r²SCAN gives an O atom (bonded to 1 In and 2 Ga; 2.27 Å from the defect) at an O vacancy holding one H (charge -1; as H on metal; the missing O was bonded to 3 In and 1 Ga; nearest metals Ga at 2.0 Å, Ga at 2.2 Å, In at 2.3 Å, In at 2.3 Å and In at 2.9 Å) in amorphous InGaZnO4 (remark: not checked against measurements; a learned potential made the glass; metals trap two of the electrons, and in HSE06 such forms are almost never as stable as charge +1; includes a lasting rearrangement of the glass; without the cell's charged background, about 0.2 eV higher per unit of positive charge; with the core hole its sign may differ) a ΔE<sub>B</sub>(O 1s, initial state) with respect to the pristine-film O average of -0.24 eV and a ΔE<sub>B</sub>(O 1s, initial state) with respect to the same site in the defect-free cell of -0.01 eV.